Computed values

## MgAl2Se2S2 (C2, monoclinic), m/n superlattice, m = 1, n = 1
B3LYP results
theoretical band gap: 4.3 eV